Calculated properties

compound  symmetry  system  method  remark  workfunction [eV]
rhombohedral IrNi  R-3m, #166  (10-10)-oriented surface, 3.8 Å film  DFT-HSE06  -  4.6
monoclinic CoCr2Te4  C2/m, #12  (001)-oriented surface, 11.6 Å film  HSE12  -  5.1
TaRu3Al2  P4/mmm  (110) surface, 6.5 Å film  HISS+SOC  -  4.7
tetragonal TiTa  P4/nmm, #129  (100)-oriented surface, 8.2 Å film  SG4  -  3.5
orthorhombic ordered Ba0.5Sr0.5Al  Cmcm, #63  (110)-oriented surface, 13.1 Å film  DFT-r2SCAN  -  2.7
cubic MgLaAgIn  F-43m, #216  (110)-oriented surface, 10.3 Å film  HSE03+SOC  -  3.5
tetragonal ordered Hf2Ge0.5Si0.5  I422, #97  (100)-oriented surface, 6.5 Å film  DFT-r2SCAN  -  3.0
Y6CoCu5  Immm  (001) surface, 14.4 Å film  DFT-PBEsol  -  3.2
orthorhombic Rh3GeBi2  Cmc21, #36  (100)-oriented surface, 11.6 Å film  DFT-r2SCAN  -  4.3
trigonal Co3AgCu2  P3m1, #156  (11-20)-oriented surface, 3.8 Å film  DFT-r2SCAN  -  4.3
monoclinic IrSnSe  P21/c, #14  (110)-oriented surface, 8.6 Å film  mTASK  -  4.9
RuAl8  I4/mmm  (101) surface, 14.2 Å film  DFT-r2SCAN  -  4.3
HgSn3SbAs  P21/m  (100) surface, 8.7 Å film  DFT-HSE06  -  4.1
Nb2RuCo3  P63/mmc  (10-10) surface, 8.2 Å film  DFT-PBEsol  -  4.3
Mo4C3  R3m  (11-20) surface, 7.5 Å film  DFT-HSE06  -  4.2
Ru2CoNi3  P3m1  (11-20) surface, 7.8 Å film  DFT-r2SCAN  doubtful  4.3